SevenNet-0 (machine-learned potential) run on FeNiSe4 in C2/m, Mn substituting for Ni, 1 in 6 (remark: doubtful: it includes the strain energy of another functional's geometry) finished: substitution energy = -0.10 eV
LDA run on Ni2Ge (dinickel germanide) in P-62m, #189, Zn_Ge (site 1 of 2), substitution level 1/9 (remark: doubtful: it includes the strain energy of another functional's geometry) finished: substitution energy = 0.60 eV
SevenNet-0 (machine-learned potential) run on Y3Sc3RuBi2 in P31m, #157, Pb_Bi, substitution level 1/6 finished: substitution energy = 0.26 eV
PET-OMat-S+D3(BJ) (machine-learned potential) run on Mg3Cd2ZnS6 in P3m1, #156, Ga_Zn, substitution level 1/4 finished: substitution energy = 0.67 eV
HSE06 run on Au5In in P4/mmm, #123, Hg_In, substitution level 1/4 finished: substitution energy = 0.58 eV
TM run on HfPt2S3Se3, N_S (site 2 of 3) in a sheet, substitution level 1/9 (remark: doubtful: it includes the strain energy of another functional's geometry) finished: substitution energy = 3.09 eV
PBEsol run on ordered ZrSb0.5P0.5 in P63/mmc, #194, Hf_Zr, substitution level 1/16 finished: substitution energy = 0.34 eV
PBEsol run on Sr2Ti2Sb2OF2 in I4/mmm, #139, S_Sb, substitution level 1/8 finished: substitution energy = -1.47 eV
optB88-vdW run on tetragonal double perovskite barium yttrium tantalate, Ca_Y, substitution level 1/4 (remark: doubtful: it includes the strain energy of another functional's geometry) finished: substitution energy = 3.76 eV
r2SCAN run on Sr2AgGeSi2 in Fmmm, #69, Al_Si, substitution level 1/8 finished: substitution energy = 0.43 eV
PBEsol run on Pt7AlGe2 in I4/mmm, #139, Sb_Ge, substitution level 1/6 finished: substitution energy = 0.58 eV
rev-vdW-DF2 run on Nb2Mo2S7Se in P3m1, Br substituting for S (site 1 of 7), 1 in 21 finished: substitution energy = -0.27 eV
TPSS run on β-beryllium monoxide, Fe_Be, substitution level 1/16 (remark: doubtful: it includes the strain energy of another functional's geometry) finished: substitution energy = 5.29 eV
MACE-MPA-0 (machine-learned potential) run on modified spinel zinc orthosilicate, Ga_Zn (site 2 of 3), substitution level 1/8 finished: substitution energy = 0.14 eV
r2SCAN run on NaRhSe2 in R-3m, #166, Co_Rh, substitution level 1/7 finished: substitution energy = 0.56 eV
r2SCAN run on LaYIn6 in P4/mmm, #123, Sr_La, substitution level 1/4 finished: substitution energy = 0.88 eV
HSE06 run on La8Bi3Te4Se in R-3m, #166, Sb_Bi, substitution level 1/6 finished: substitution energy = -0.55 eV
PBEsol run on La2Ni3MnGe4 in P-4m2, #115, In_Ge (site 1 of 3), substitution level 1/16 finished: substitution energy = 1.02 eV
MACE-MPA-0 (machine-learned potential) run on YZnIn2 in P4/mmm, #123, La_Y, substitution level 1/8 finished: substitution energy = 0.05 eV
r2SCAN run on BaIr2Sn2 in Cmme, #67, Ge_Sn (4-fold site), substitution level 1/12 finished: substitution energy = 0.06 eV
LDA run on ordered Sn0.5Ge0.4375Si0.0625 in P1, #1, As_Sn (site 3 of 8), substitution level 1/16 finished: substitution energy = 0.47 eV
SevenNet-l3i5 (machine-learned potential) run on TiTa2NbC4 in P4mm, Sc substituting for Ta (site 1 of 2), 1 in 8 finished: substitution energy = -0.29 eV
HSE06 run on Fr2AgInCl6 in Fm-3m, #225, O_Cl, substitution level 1/24 (remark: doubtful: the run may have ended in a false, metastable or unconverged electronic or spin state) finished: substitution energy = 2.98 eV
HSE06+D3(BJ) run on SbAsS3 in Pnma, Hg substituting for Sb, 1 in 8 (remark: doubtful: it includes the strain energy of another functional's geometry) finished: substitution energy = 1.19 eV
BEEF-vdW run on Sb4AsTe7 in P-3m1, P substituting for As, 1 in 4 finished: substitution energy = 0.62 eV
LDA run on HfSnPt2Se8 in P2/m, #10, Ga_Pt (site 2 of 2), substitution level 1/4 (remark: doubtful: it includes the strain energy of another functional's geometry) finished: substitution energy = -0.55 eV
r2SCAN run on InBi (indium monobismuthide) in P4/nmm, #129, P_In, substitution level 1/16 (remark: doubtful: it includes the strain energy of another functional's geometry) finished: substitution energy = 0.84 eV
mBEEF run on In4P2AsSb in I-42m, #121, S_As, substitution level 1/4 finished: substitution energy = 0.18 eV
PBEsol run on Ga5Al2P4Sb3 in Cm, #8, Ge_Sb (site 2 of 3), substitution level 1/9 finished: substitution energy = 0.12 eV
r2SCAN+D3(BJ) run on CdInAlSe4 in I-4, #82, S_Se, substitution level 1/20 (remark: doubtful: it includes the strain energy of another functional's geometry) finished: substitution energy = -0.32 eV
PET-OMAD-S (machine-learned potential) run on Mg4Au3Ga in P4/mmm, #123, Zn_Ga, substitution level 1/4 finished: substitution energy = 0.09 eV
r2SCAN+rVV10+SOC run on GaAl3Sb4 in Pm, Pb substituting for Ga, 1 in 4 (remark: doubtful: it includes the strain energy of another functional's geometry) finished: substitution energy = 1.26 eV